DFT results

Calculations on tetragonal MgZn₄Te₅ (I-4) with PBEsol yield a C13 of 38.18 GPa, a C33 of 64.99 GPa, a C44 of 27.43 GPa, a Hill-averaged Poisson ratio of 0.310, a polycrystalline longitudinal sound velocity of 3.743 km s⁻¹ and a polycrystalline transverse sound velocity of 1.965 km s⁻¹.
With PBEsol, we obtain for ZrPd2Zn (I4/mmm) a C13 of 141.7 GPa, a C33 of 240.4 GPa, a C44 of 64.21 GPa, a ħω_p (directional average) of 2.175 eV, an in-plane Drude plasma frequency of 2.293 eV and a ħω_p,c of 1.918 eV.
Calculations on rhombohedral HgAsP (R3m) with r²SCAN yield a C13 of 6.88 GPa, a C33 of 20.80 GPa, a C44 of 2.73 GPa and a Hill-averaged Poisson ratio of 0.272.
Calculations on tetragonal Sc₂WMo (P4mm) with PBEsol yield a C13 of 59.15 GPa, a C33 of 118.7 GPa, a C44 of 55.53 GPa, a ħω_p (directional average) of 3.749 eV, an in-plane Drude plasma frequency of 4.147 eV and a ħω_p,c of 2.790 eV.
Calculations on rhombohedral CsKBr₂ (R-3m) with HSE12 yield a C13 of 9.68 GPa, a C33 of 18.99 GPa, a C44 of 9.48 GPa, a Hill-averaged Poisson ratio of 0.279, a polycrystalline longitudinal sound velocity of 2.553 km s⁻¹ and a polycrystalline transverse sound velocity of 1.413 km s⁻¹.
Calculations on tetragonal CaMgLi (I4mm) with HSE06 yield a C13 of 14.86 GPa, a C33 of 34.77 GPa, a C44 of 16.31 GPa, a Hill-averaged Poisson ratio of 0.222, a polycrystalline longitudinal sound velocity of 5.369 km s⁻¹ and a polycrystalline transverse sound velocity of 3.211 km s⁻¹.
Calculations on rhombohedral ScIn₃Se₆ (R3) with PBEsol yield a C13 of 47.78 GPa, a C33 of 91.20 GPa, a C44 of 16.89 GPa, a Hill-averaged Poisson ratio of 0.365, a polycrystalline longitudinal sound velocity of 4.024 km s⁻¹ and a polycrystalline transverse sound velocity of 1.853 km s⁻¹.
With HSE06, we obtain for tetragonal Fr₂SbIBr₄ (I4mm) a C13 of 5.44 GPa, a C33 of 11.87 GPa, a C44 of 4.88 GPa, a Hill-averaged Poisson ratio of 0.264, a polycrystalline longitudinal sound velocity of 1.686 km s⁻¹ and a polycrystalline transverse sound velocity of 0.955 km s⁻¹.
Calculations on rhombohedral InSiP (R3m) with r²SCAN yield a C13 of 35.79 GPa, a C33 of 167.8 GPa, a C44 of 35.73 GPa, a Hill-averaged Poisson ratio of 0.257, an empirical-model Hv of 6.491 GPa and a polycrystalline longitudinal sound velocity of 5.691 km s⁻¹.
Calculations on tetragonal Cs₂SrCl₄ (I4/mmm) with PBEsol+D3 yield a C13 of 9.41 GPa, a C33 of 40.27 GPa, a C44 of 4.73 GPa, a Hill-averaged Poisson ratio of 0.314, a polycrystalline longitudinal sound velocity of 3.281 km s⁻¹ and a polycrystalline transverse sound velocity of 1.708 km s⁻¹.
With PBEsol, we obtain for Ga4P2AsSb (P-4m2) a C13 of 50.21 GPa, a C33 of 111.8 GPa, a C44 of 52.61 GPa, a Hill-averaged Poisson ratio of 0.247, an empirical-model Hv of 6.503 GPa and a polycrystalline longitudinal sound velocity of 5.103 km s⁻¹.
Calculations on rhombohedral MgSn₂ (R-3m) with r²SCAN yield a C13 of 31.36 GPa, a C33 of 59.62 GPa, a C44 of 20.14 GPa, a Hill-averaged Poisson ratio of 0.298, a polycrystalline longitudinal sound velocity of 3.577 km s⁻¹ and a polycrystalline transverse sound velocity of 1.920 km s⁻¹.
Calculations on tetragonal TaRh₂Zn (P4/mmm) with PBEsol yield a C13 of 200.5 GPa, a C33 of 250.3 GPa, a C44 of 102.7 GPa, a ħω_p (directional average) of 6.091 eV, an in-plane Drude plasma frequency of 5.903 eV and a ħω_p,c of 6.451 eV.
Calculations on ScHfZnSn (P4mm) with PBEsol yield a C13 of 74.61 GPa, a C33 of 130.9 GPa, a C44 of 42.96 GPa, a ħω_p (directional average) of 3.917 eV, an in-plane Drude plasma frequency of 4.270 eV and a ħω_p,c of 3.094 eV.
Calculations on tetragonal YScTa (I4mm) with PBEsol yield a C13 of 46.13 GPa, a C33 of 113.5 GPa, a C44 of 33.76 GPa, a ħω_p (directional average) of 3.399 eV, an in-plane Drude plasma frequency of 3.543 eV and a ħω_p,c of 3.092 eV.
Calculations on Ag2InBiCl6 (R3) with PBEsol yield a C13 of 25.52 GPa, a C33 of 33.70 GPa, a C44 of 4.15 GPa, a Hill-averaged Poisson ratio of 0.436, a polycrystalline longitudinal sound velocity of 2.732 km s⁻¹ and a polycrystalline transverse sound velocity of 0.920 km s⁻¹.